Simulation summary

compound & space group & system & theory & remark & formation energy [eV/atom] \\
\hline
HfTa6Mo2 & C2/m & - & r2SCAN & - & -0.08 \\
PdCuSn & I4/mmm & - & PBEsol & - & -0.29 \\
Tl$_{3}$AsSe$_{3}$ & R3m & - & LDA & doubtful: it includes the strain energy of another functional's geometry & -0.19 \\
SnMg$_{2}$SiAs$_{4}$ & I-4 & - & PBEsol & - & -0.28 \\
La$_{4}$HF$_{3}$Cl$_{8}$ & Imm2 & - & PBEsol+D3(BJ) & doubtful: it includes the strain energy of another functional's geometry & -2.91 \\
HfPtGe & P-62m & - & HSE06 & doubtful: it includes the strain energy of another functional's geometry & -1.02 \\
RhLaBa$_{2}$O$_{6}$ & Fm-3m & - & BLYP & doubtful: it includes the strain energy of another functional's geometry & -2.43 \\
RuVNb$_{4}$ & Cmmm & - & PBEsol & - & -0.13 \\
double perovskite TiZnLa$_{2}$O$_{6}$ & - & - & MACE-MPA-0 (machine-learned potential) & - & -3.14 \\
Ca$_{4}$BaTe$_{5}$ & C2/m & - & HSE06 & - & -1.86 \\
YbOBr & P4/nmm & 2D slab, 1-layer slab & r2SCAN+D4 & - & -2.77 \\
MgNaRbO$_{2}$ & C2/c & - & PBEsol & - & -1.77 \\
FeTiZr$_{3}$Hf$_{2}$Se$_{2}$ & Cm & - & r2SCAN+rVV10 & - & -0.64 \\
Mo$_{4}$BSi & P4/mcc & - & PBEsol & - & -0.34 \\
Y2PdAuAl4 & Amm2 & - & HSE06 & doubtful: it includes the strain energy of another functional's geometry & -0.86 \\
ZnCdBeTe$_{3}$ & P3m1 & - & r2SCAN & - & -0.47 \\
TlOsOCl$_{4}$ & C2/m & - & LDA & - & -1.07 \\
MgZn2-type Tc$_{2}$Sc & - & - & r2SCAN+SOC & doubtful: it includes the strain energy of another functional's geometry & -0.34 \\
TaTi$_{3}$ & Imm2 & - & r2SCAN+D3(BJ)-ATM+SOC & doubtful: it includes the strain energy of another functional's geometry & 0.06 \\
Mn4NiAuN2 & P-6m2 & - & PBEsol & - & -0.22 \\
PtSn$_{3}$S$_{8}$ & R-3m & 2D slab, 1-layer slab & LAK & doubtful: it includes the strain energy of another functional's geometry & -0.48 \\
Ru$_{3}$IrO$_{8}$ & R-3 & - & MACE-MPA-0 (machine-learned potential) & - & -1.01 \\
Hg$_{3}$Se$_{2}$Te & P31m & - & BEEF-vdW & doubtful: it includes the strain energy of another functional's geometry & -0.04 \\
PbSr$_{2}$C$_{3}$O$_{9}$ & C2 & - & MACE-MPA-0 (machine-learned potential) & - & -2.15 \\
Li4Cd2Si2SeS5Te2 & P1 & - & LDA & doubtful: it includes the strain energy of another functional's geometry & -0.88 \\
Hg$_{2}$ZnCo$_{3}$Zr$_{3}$ & Amm2 & - & HSE06 & doubtful & -0.26 \\
SnInSc$_{4}$C$_{2}$ & P-6m2 & - & r2SCAN+SOC & doubtful: it includes the strain energy of another functional's geometry & -0.78 \\
La4Ir8Si3Ge5 & C2 & - & r2SCAN & - & -0.98 \\
AlInMg$_{6}$ & P4/mmm & - & HSE06 & - & -0.05 \\
Sc$_{4}$Y$_{2}$Ge$_{3}$O$_{2}$ & I4/mmm & - & SevenNet-0 (machine-learned potential) & - & -1.71 \\
tetragonal Mg2Zn2SSeTe2 & P-4 & - & vdW-DF2 & doubtful: it includes the strain energy of another functional's geometry & -0.95 \\
Sr$_{3}$SeTe$_{2}$ & Immm & - & optB88-vdW & doubtful: it includes the strain energy of another functional's geometry & -2.08 \\